HSE06 hybrid DFT gives an iron substitutional on copper (Fe_Cu) in Co₄CuTa (F4̄3m) (on 1 of 4 sublattice sites) (remark: doubtful: it includes the strain energy of another functional's geometry) a substitution energy of -0.82 eV.
r2SCAN+D4 predicts that Se substituting for Br (site 2 of 2) in Fr5AuBr4 (Fmmm) (1 in 12) (remark: doubtful: it includes the strain energy of another functional's geometry) has a substitution energy of 3.08 eV.
r2SCAN meta-GGA predicts that an aluminum substitutional on titanium (Al_Ti) in Cr3Si-type PtTi₃ (on 1 of 24 sublattice sites) has a substitution energy of -0.23 eV.
r2SCAN meta-GGA predicts that P substituting for S in Ga2SSeTe (Cm) (1 in 6) has a substitution energy of 1.46 eV.
r2SCAN+SOC gives a tantalum substitutional on titanium (Ta_Ti) in CuPdRhTi (Pmmm) (on 1 of 8 sublattice sites) (remark: doubtful: it includes the strain energy of another functional's geometry) a substitution energy of 1.05 eV.
DFT-LDA gives Re substituting for Cd in chalcopyrite CdSnP2 (I-42d) (1 in 10) (remark: doubtful: it includes the strain energy of another functional's geometry) a substitution energy of 1.67 eV.
BEEF-vdW gives a hafnium substitutional on barium (Hf_Ba) in Ba₃O₉W₂ (R3̄c) (on 1 of 6 sublattice sites) (remark: doubtful: it includes the strain energy of another functional's geometry) a substitution energy of 3.61 eV.
rMS-RPBEl predicts that Se substituting for S (site 3 of 3) in AgHg2BS4 (Pmn21) (1 in 16) (remark: doubtful: it includes the strain energy of another functional's geometry) has a substitution energy of 0.03 eV.
TM predicts that a strontium substitutional on calcium (Sr_Ca) (next to 4 Ca and 12 Pt) in Ca₃LaPt₈ (Cm) (on 1 of 9 sublattice sites) (remark: doubtful: it includes the strain energy of another functional's geometry) has a substitution energy of 0.25 eV.
PET-OMAD-S (machine-learned potential) predicts that an aluminum substitutional on zinc (Al_Zn) in ordered Mg₀.₅Zn₀.₅O (P3m1) (on 1 of 9 sublattice sites) has a substitution energy of -2.57 eV.
rVV10 gives a phosphorus substitutional on sulfur (P_S) (site 4 of 5) in ordered ZrSnS₂.₅Se₁.₅ (P3m1) (on 1 of 20 sublattice sites) a substitution energy of 2.60 eV.
HSE06 hybrid DFT gives a copper substitutional on palladium (Cu_Pd) (site 1 of 7) in AsPd₁₄Zn (Amm2) (on 1 of 28 sublattice sites) (remark: doubtful: it includes the strain energy of another functional's geometry) a substitution energy of -0.36 eV.
rev-vdW-DF2 predicts that an aluminum substitutional on tin (Al_Sn) (next to 3 S and 3 Te) in ordered SnS₁.₅Te₀.₅ (P3m1) (on 1 of 8 sublattice sites) has a substitution energy of -1.53 eV.
AM05 predicts that a lanthanum substitutional on barium (La_Ba) in AuBa₂Sr (P4/mmm) (on 1 of 16 sublattice sites) (remark: doubtful: it includes the strain energy of another functional's geometry) has a substitution energy of 0.22 eV.
r2SCAN-L predicts that a lithium substitutional on magnesium (Li_Mg) in Au₂CaMg₂ (I4/mmm) (on 1 of 10 sublattice sites) (remark: doubtful: it includes the strain energy of another functional's geometry) has a substitution energy of -0.03 eV.
BEEF-vdW gives a phosphorus substitutional on tellurium (P_Te) (next to 4 Cd) in ordered Cd₀.₇₅Hg₀.₂₅Se₀.₂₅Te₀.₇₅ (P3m1) (on 1 of 12 sublattice sites) a substitution energy of 1.48 eV.
HSE06 hybrid DFT gives a chlorine substitutional on sulfur (Cl_S) (5-fold site) in Ba₂O₂S₂Si (P2₁/m) (on 1 of 8 sublattice sites) a substitution energy of 1.04 eV.
DFT-LDA predicts that a platinum substitutional on germanium (Pt_Ge) in chalcopyrite GeMgP₂ (on 1 of 8 sublattice sites) (remark: doubtful: it includes the strain energy of another functional's geometry) has a substitution energy of 1.22 eV.
r2SCAN+rVV10 predicts that Au substituting for Co in L10 CoPt (P4/mmm) (1 in 16) (remark: doubtful: it includes the strain energy of another functional's geometry) has a substitution energy of 0.72 eV.
r2SCAN+rVV10 predicts that a lutetium substitutional on calcium (Lu_Ca) in C₂CaCdO₆ (R3̄) (on 1 of 4 sublattice sites) has a substitution energy of 1.20 eV.
OFR2 gives a gold substitutional on cobalt (Au_Co) in AlCo₂Ta (Fm3̄m) (on 1 of 16 sublattice sites) (remark: doubtful: it includes the strain energy of another functional's geometry) a substitution energy of 1.85 eV.
GGA-PBEsol predicts that Bi substituting for W (15-fold site) in W5Si3 (C2/c) (1 in 20) has a substitution energy of 4.36 eV.
r2SCAN meta-GGA gives a boron substitutional on silicon (B_Si) in Cu₂MnSe₄Si (I4̄2m) (on 1 of 4 sublattice sites) a substitution energy of 1.16 eV.
PET-OMat-S (machine-learned potential) predicts that In substituting for Al (site 6 of 9) in Pt4Cu2Al9 (P3m1) (1 in 27) has a substitution energy of 0.83 eV.
HSE06 hybrid DFT predicts that an arsenic substitutional on germanium (As_Ge) (next to 1 Ga and 2 Ge) in Ca₃Ga₂Ge₄ (C2/m) (on 1 of 12 sublattice sites) has a substitution energy of -0.16 eV.
PET-OMAD-S (machine-learned potential) predicts that an arsenic substitutional on tin (As_Sn) in FeNb₆Sn₂ (P31m) (on 1 of 6 sublattice sites) has a substitution energy of -1.20 eV.
HSE06 hybrid DFT gives an antimony substitutional on silicon (Sb_Si) in SeSiTh (I4/mmm) (on 1 of 10 sublattice sites) (remark: doubtful) a substitution energy of -0.55 eV.
r2SCAN meta-GGA gives a lead substitutional on aluminum (Pb_Al) (next to 8 Al and 4 Cu) in Al₇Cu (Cm) (on 1 of 42 sublattice sites) a substitution energy of 1.63 eV.
r2SCAN meta-GGA gives a gallium substitutional on copper (Ga_Cu) in NiAs-type CuSn (on 1 of 16 sublattice sites) a substitution energy of 0.30 eV.
GGA-PBEsol predicts that an aluminum substitutional on silicon (Al_Si) (site 2 of 3) in La₂Pt₃Si₄V (P4̄m2) (on 1 of 16 sublattice sites) has a substitution energy of -0.01 eV.
r2SCAN meta-GGA predicts that a nitrogen substitutional on oxygen (N_O) (site 2 of 5) in O₂Si (Cmc2₁) (on 1 of 16 sublattice sites) has a substitution energy of 5.25 eV.
PET-MAD-S 1.6 (machine-learned potential) gives a zinc substitutional on aluminum (Zn_Al) in AlNbNi₂ (P6₃/mmc) (on 1 of 8 sublattice sites) a substitution energy of 0.88 eV.